r²SCAN run on triclinic ordered RbAuI1.5Cl1.5 (P1, #1) finished: formation energy from the elements = -1.07 eV per atom